When SiH<sub>4</sub> on unpassivated ZrN(100) (not dissociated, surface concentration 0.73E14 cm-2) is calculated with r2SCAN+rVV10 (remark: the program warned about an electronic state), the surface preparation energy (distortion to the adsorption geometry) is 0.30 eV, the deformation energy of the adsorbate is 4.58 eV, the interaction energy of the deformed adsorbate and surface is -6.13 eV, the E<sub>c</sub>^nl contribution to E<sub>ads</sub> is -0.26 eV, the ΔE<sub>ZPE</sub> on adsorption is 0.02 eV and the highest harmonic ν̃ of the adsorbate is 1710 1/cm.

We ran harmonic transition-state theory on rev-vdW-DF2 on the dissociation of adsorbed SiCl<sub>3</sub>N(CH<sub>3</sub>)<sub>2</sub> to adsorbed N(CH<sub>3</sub>)<sub>2</sub> and SiCl<sub>3</sub> on Si-terminated TiSi(210) (lattice constants b < c < a) (remark: this method missed its lab check on barriers; only an estimate, as no saddle converged) and found that its log10 of the forward rate coefficient in s⁻¹ at 200 °C is 2.4, its log10 of the forward rate coefficient in s⁻¹ at 300 °C is 4.0, its log10 of the forward rate coefficient in s⁻¹ at 400 °C is 5.2, its log10 of the reverse rate coefficient in s⁻¹ per surface site at 300 °C, for unit coverages of the reacting species is -4.3 and its log10 of the reactive uptake coefficient per gas-surface collision at T = 300 °C is -6.1.

We ran r2SCAN on interstitial O in amorphous In-Zn oxide (In:Zn = 2:1) (at a site where it rests at charge 0 as a peroxide ion, with O bonded to In at 2.22 Å, In at 2.25 Å, and O bonded to In at 2.22 Å, In at 2.31 Å, Zn at 2.40 Å, Fermi level at the conduction band minimum, against ½O2) (remark: a learned potential made the glass; not checked against measurements, and a related check on crystals missed; a single hole may be bound too weakly; one site in one model) and found that its formation energy in charge state -1 is 0.33 eV.

We ran transition-state theory on rev-vdW-DF2//r2SCAN+rVV10 on the etch step (*O)SiF3 + HF(g) → *OH + SiF4(g) (HF breaking the last Si-O back bond; once the site has reacted with 2 HF) on a-SiO<sub>2</sub> slab carrying 1.4 free OH per nm² of surface (reacting Si initially has nearest neighbors F at 1.56, 1.57 and 1.58 Å and O at 1.59 Å and loses its bond to the one at 1.59 Å, 1.45 nm² cell) (remark: r2SCAN+rVV10 missed its lab check on barriers; one patch of a glass that a learned potential made; one site of one small amorphous model; the surface is metastable, as it has a lower form) and found that its base-10 logarithm of the reaction rate in s⁻¹ per unoccupied site, starting from the gaseous reactant at 1 Torr and 25 °C is -7.1, its base-10 logarithm of the reaction rate in s⁻¹ per unoccupied site, starting from the gaseous reactant at 1 Torr and 250 °C is -3.0, its base-10 logarithm of the reaction rate in s⁻¹ per unoccupied site, starting from the gaseous reactant at 1 Torr and 600 °C is -0.8, its log10 of the forward rate constant (s⁻¹) at 25 °C, starting from the adsorbed reactant is -3.1, its log10 of the forward rate constant (s⁻¹) at 250 °C, starting from the adsorbed reactant is 3.9 and its log10 of the forward rate constant (s⁻¹) at 600 °C, starting from the adsorbed reactant is 7.6.

When silicon-doped InAs (F-43m) with a dopant concentration of 6.6×10²⁰ atoms/cm³ (3.7% of the indium replaced) (regular array of uncharged dopant atoms, r2SCAN+rVV10-optimized cell of the undoped host, spin-orbit effects omitted) is calculated with LAK on r2SCAN geometries (remark: not checked against measurements; the sampled k-points may miss some valleys), the Fermi energy measured from the bottom of the conduction band in the dopant-free host with as many added electrons and a uniform neutralizing background is 1.213 eV.

When the Σ73 (661)[1-10] symmetric tilt grain boundary in fcc Cu is calculated with r2SCAN (remark: not checked against measurements), the W<sub>sep</sub> (work of separation) is 3.02 J/m².

When a single Rh adatom at a B-type step on Rh(111) with Cu in every other edge site is calculated with RPBE (remark: the same calculation in r2SCAN+rVV10 missed its lab check on barriers; the adatom is metastable, as it's lower once it enters or rearranges the surface; the added element's arrangement is assumed), the E<sub>d</sub> on the upper terrace (hop mechanism) is 0.191 eV, the step-edge diffusion barrier (hopping along the step's foot) is 0.558 eV, the step-descent barrier by hopping, from the upper step edge is 0.902 eV, the Ehrlich–Schwöbel barrier via hopping (saddle-point energy at the step minus that on the terrace) is 0.667 eV, the E<sub>a</sub> for step descent by exchange (initial state at the upper step edge) is 0.156 eV and the additional step-edge barrier for exchange descent, taken as descent saddle energy minus terrace saddle energy is -0.079 eV.

We ran RPBE//rev-vdW-DF2 on the reaction Ti(NH3)CpCl3* → Ti(NH3)CpCl2* + Cl* on N/Ti-terminated TiN(100) (remark: the top lies below the separated reactants or products) and found that its activation energy from the adsorbed reactant is 0.34 eV.